First-principles data

r²SCAN gives brittle cleavage along a (100) sheet of Li solutes occupying Mo lattice sites in Mo in Im$\bar{3}$m (Γ_Li = 2.52 nm⁻² (1 per 4 primitive 2D cells), cell charge q = 0, cut between atomic planes spaced by 1.58 Å, post-cleavage state with Li on the geometry-optimized surface) (remark: r2SCAN probably overstates the clean faces' magnetism) a Bader charge of Li of 0.86 e, a shortest Li-Mo distance of 2.899 Å and a height of Li above the outermost host atom of 0.48 Å.
r²SCAN predicts that an interstitial Li atom (Li$_{i}$) in Nb$_4$N$_3$ (niobium nitride) in I4/mmm has a Bader charge of Li of 0.72 e, a magnetic moment of Li of 0 μB, a relaxation volume of 7.1 Å³ and a shortest Li-Nb distance of 2.26 Å.
r²SCAN gives Li-for-W substitution in amorphous WSi$_2$ (averaged over sites) (remark: a learned potential made the glass) a Bader charge of Li of 0.84 e, a Bader volume of Li of 2.9 Å³, a magnetic moment of Li of 0 μB and a distance from Li to its nearest atom of 2.42 Å.
r²SCAN predicts that C on O's site next to interstitial Li in β-Ga2O3 in C2/m (charge +1, on the O site with 3 Ga at 1.84 to 1.94 Å, atom: Li with 3 O at 1.75 to 1.87 Å and 4 Ga at 2.42 to 2.56 Å, part of the defect) has a Bader charge of Li (ground state) of 0.83 e.